First-principles data

Nb2V2C3 (C2/m), (110) surface, 8.7 Å film
functional: vdW-DF2
workfunction: 3.8 eV

MgVN2 (R-3m), (10-10) surface, 5.0 Å film
functional: r2SCAN meta-GGA
workfunction: 3.7 eV

Sc₂Co₃Si(10-10) surface (P6₃/mmc), 12.9 Å thick
functional: HISS
workfunction: 3.7 eV

TaCu₂(11-20) surface (P6/mmm), 10.5 Å thick
functional: r2SCAN+SOC
workfunction: 5.0 eV

CaYSeS (R3m), (11-20) surface, 7.9 Å film
functional: r2SCAN+rVV10
workfunction: 2.5 eV

MgHfZrAg, (110)-cut slab, roughly 9 Å in thickness, outermost Ag sites occupied by Zn
functional: r2SCAN meta-GGA
workfunction: 3.8 eV

Fe₂Al(110) surface (I4₁/amd), 3.8 Å thick
functional: r2SCAN+rVV10
workfunction: 4.1 eV

V8Mo (I4/mmm), (101) surface, 11.3 Å film
functional: MVS
workfunction: 3.9 eV